First-principles data

formula & symmetry & case & theory & result \\
\hline
HgP$_{2}$ & Cm, no. 8 & tellurium atom occupying a phosphorus lattice site (site 2 of 2), 1 in 24 & HSE06+D3(BJ) & computed widest gap near the Fermi level 0.326 eV; computed gap between filled and empty levels 0.000 eV \\
K$_{2}$BaMgP$_{2}$O$_{8}$ & P$\bar{3}$m1, No. 164 & Sn$_{\mathrm{P}}$, 1 in 6 & r²SCAN & substitution energy 7.75 eV \\